Calculated properties

ilmenite-type ZnSnO3 in R-3, Cu substituting for Zn, 12.5% Cu
functional: DFT (PBE)
net spin magnetisation per cell: 1 μ_B
max. atomic spin moment ms: 0.621 μ_B

TiO2 in Fd-3m, Ga-for-Ti substitution (Ga(Ti)), sublattice concentration 1/8
functional: PBE+U
net spin magnetisation per cell: 1 μ_B
max. atomic spin moment ms: 0.120 μ_B

Na2BrF in P4/mmm, O-for-Br substitution (O(Br)), sublattice concentration 1/8
functional: DFT (PBE)
net spin magnetisation per cell: 1 μ_B
max. atomic spin moment ms: 0.482 μ_B

YAl3O6 in R3, neutral Al-site vacancy (V(Al)) (site 2 of 3), 40-site supercell
functional: revTPSS
net spin magnetisation per cell: 3 μ_B
max. atomic spin moment ms: 0.327 μ_B

wurtzite AlN, Ge-for-Al substitution (Ge(Al)), sublattice concentration 1/24
functional: DFT (PBEsol)
net spin magnetisation per cell: 0.924 μ_B
max. atomic spin moment ms: 0.189 μ_B

Y6Sc6In3Si2N13 in P1, well-separated dopants
functional: DFT-LDA
remark: doubtful
net spin magnetisation per cell: 0.000 μ_B

ordered In0.5Al0.5GaO3 in Cm, neutral Ga-site vacancy (V(Ga)) (site 2 of 2), 30-site supercell
functional: r2SCAN meta-GGA
net spin magnetisation per cell: 3 μ_B
max. atomic spin moment ms: 0.623 μ_B

ordered Sn0.75Ge0.25O2 in Pmmm, N-for-O substitution (N(O)) (site 4 of 4), sublattice concentration 1/16
functional: DFT-LDA
net spin magnetisation per cell: 1 μ_B
max. atomic spin moment ms: 0.294 μ_B

SnSi2O6 in C2, Al-for-Sn substitution (Al(Sn)), sublattice concentration 1/4
functional: DFT-LDA
remark: doubtful
net spin magnetisation per cell: 0.000 μ_B
max. atomic spin moment ms: 0.000 μ_B

marcasite-type RuAs2, Ir-for-Ru substitution (Ir(Ru)), sublattice concentration 1/8
functional: DFT (PBE)
remark: doubtful
net spin magnetisation per cell: 0.355 μ_B
max. atomic spin moment ms: 0.070 μ_B

ordered BiSbSe0.5Te2.5 in Cm, neutral Bi-site vacancy (V(Bi)) (site 1 of 2), 30-site supercell
functional: DFT-LDA
remark: doubtful
net spin magnetisation per cell: 0.001 μ_B
max. atomic spin moment ms: 0.000 μ_B

LaYAl2O6 in R32, neutral Al-site vacancy (V(Al)), 40-site supercell
functional: DFT (PBE)
net spin magnetisation per cell: 2.999 μ_B
max. atomic spin moment ms: 0.363 μ_B

GaAlN2 in Cm, C substituting for N (site 4 of 6), 1 in 18
functional: DFT (PBE)
net spin magnetisation per cell: 0.987 μ_B
max. atomic spin moment ms: 0.227 μ_B

ordered ZnS0.2Se0.4Te0.4 in Cm, neutral Zn-site vacancy (V(Zn)) (next to 4 Te), 30-site supercell
functional: DFT (PBEsol)
remark: doubtful
net spin magnetisation per cell: 0.221 μ_B
max. atomic spin moment ms: 0.029 μ_B

Al2GeSiO7 in Cm, Sb-for-Si substitution (Sb(Si)), sublattice concentration 1/4
functional: r²SCAN+rVV10
net spin magnetisation per cell: 1 μ_B
max. atomic spin moment ms: 0.165 μ_B

Cd5SSe4 in Cm, Sb substituting for Cd (site 2 of 5), 1 in 15
functional: r²SCAN+D4
remark: doubtful: the moment doesn't fit the electron count, so bands are partly filled on this k-mesh
net spin magnetisation per cell: 0.778 μ_B
max. atomic spin moment ms: 0.224 μ_B